monoclinic BiSbSeTe2 (Cm), substitutional chlorine impurity at the selenium site (Cl_Se) (3-fold site), 1-in-6 replacement / r2SCAN+D3(BJ) (remark: doubtful) / substitution energy E_sub: -0.4 eV
cubic K2NbBiO6 (Fm-3m), substitutional molybdenum impurity at the niobium site (Mo_Nb), 1-in-4 replacement / PET-MAD-S 1.6 (machine-learned potential) / substitution energy E_sub: 2.4 eV
tetragonal Li2Sn5 (P4/mbm), substitutional gold impurity at the lithium site (Au_Li), 1-in-8 replacement / PBEsol (remark: doubtful) / substitution energy E_sub: 0.8 eV
tetragonal Sn2CSi (P-4m2), substitutional bismuth impurity at the tin site (Bi_Sn), 1-in-16 replacement / LDA / substitution energy E_sub: 1.3 eV
orthorhombic Zr2TiGeO8 (Pmmm), substitutional fluorine impurity at the oxygen site (F_O) (next to 2 Ge and 1 Zr), 1-in-24 replacement / PBE / substitution energy E_sub: -0.6 eV
trigonal Ga5AlAs6 (P3m1), substitutional lead impurity at the gallium site (Pb_Ga) (site 5 of 5), 1-in-15 replacement / PBE+D3(BJ) / substitution energy E_sub: 1.6 eV
tetragonal HfTiO4 (I-4m2), substitutional indium impurity at the hafnium site (In_Hf), 1-in-5 replacement / PBE (remark: doubtful: it includes the strain energy of another functional's geometry) / substitution energy E_sub: 8.2 eV
ZrTiS2Se2 (P3m1), Br substituting for S (next to 3 Ti), 1 in 8 / MACE-MPA-0+D3(BJ) (machine-learned potential) / substitution energy E_sub: -0.3 eV
tetragonal TaSiAs (P4/nmm), substitutional manganese impurity at the tantalum site (Mn_Ta), 1-in-8 replacement / r2SCAN / substitution energy E_sub: 1.7 eV
tetragonal Cu2HgSiSe4 (I-4), substitutional germanium impurity at the silicon site (Ge_Si), 1-in-4 replacement / SevenNet-l3i5+D3(BJ) (machine-learned potential) / substitution energy E_sub: 0.3 eV
trigonal Cd3Zn3S4Se2 (P3m1), substitutional aluminum impurity at the cadmium site (Al_Cd) (site 2 of 3), 1-in-9 replacement / LDA (remark: doubtful: it includes the strain energy of another functional's geometry) / substitution energy E_sub: 0.1 eV
rhombohedral SbFeO3 (R3c), substitutional tin impurity at the antimony site (Sn_Sb), 1-in-6 replacement / r2SCAN (remark: doubtful: it includes the strain energy of another functional's geometry) / substitution energy E_sub: 0.4 eV